Calculated properties

Calculations on Bi4Cd4Sr3BaS2 (space group Amm2, no. 38) with DFT-r2SCAN yield a length of lattice vector a of 7.219 Å, a cell parameter along the b axis of 7.222 Å, a length of lattice vector c of 17.30 Å, a ρ of 6.443 g cm⁻³, an avg. NN distance r_NN of 2.886 Å and a smallest first-neighbour distance of strontium of 2.845 Å.
With DFT-PBEsol, we obtain for Ru3Co3Ni (space group I4mm) (-4.5% biaxial strain in the (001) plane) an out-of-plane strain ε_⊥ for the (001) orientation of 5.025 %.
Calculations on Fe2MnB4 (space group Immm, no. 71) with DFT-PBEsol yield a lowest zone-center optical phonon frequency (negative if imaginary) of 160.9 cm-1.
With DFT-r2SCAN, we obtain for ZnHg2S2Se (space group I4mm, no. 107) (at the lattice parameters of Cd2ZnS2Se) an avg. NN distance r_NN of 2.555 Å and a ⟨d_NN⟩ (Hg site, 6-fold coordination) of 2.747 Å.